Formula, Symmetry, System, Theory, Result
Bi1 S1 Sb1 Te2, R3m, -, PBE+D3(BJ), volume 29.5 Å³/atom
ε-InSe, P-6m2, "ultrathin sheet, 3 layers", PBE+D3(BJ), cleavage energy 0.31 J/m2
Ag1 Au1 Mg5 Zn5, Pm, -, PBEsol, energy of mixing from Mg5Ag2Zn5 and Mg5Au2Zn5 in the Pm structure -5.418 meV/atom
S1 Se1 Sn1, P3m1, "ultrathin sheet, 1 layer", PBE+D3, theoretical smallest direct gap 1.373 eV